Calculated properties

CsMg₄As₃ (P4/mmm, tetragonal) by PBEsol → directional harmonic mean hole mass ⟨1/m_h*⟩⁻¹ 1.046 m0, G_H 19.15 GPa, Young's modulus (Voigt–Reuss–Hill average) 46.88 GPa, elastic modulus C11 78.29 GPa, elastic modulus C12 14.00 GPa
GaAl₂NP₂ (P3m1, trigonal) by TASK → directional harmonic mean hole mass ⟨1/m_h*⟩⁻¹ 0.337 m0
PbSn₂ZnSe₄ (Cm, monoclinic) by PBEsol → directional harmonic mean hole mass ⟨1/m_h*⟩⁻¹ 0.270 m0, G_H 15.43 GPa, Young's modulus (Voigt–Reuss–Hill average) 39.83 GPa, maximum zone-centre vibrational frequency of the computational cell 220.0 cm-1, Poisson's ratio from the Hill-averaged bulk and shear moduli 0.291, v_L (polycrystal) 2.856 km s⁻¹
NaAlH₄ (Cmcm, orthorhombic) by HSE06 (remark: doubtful) → directional harmonic mean hole mass ⟨1/m_h*⟩⁻¹ 1.436 m0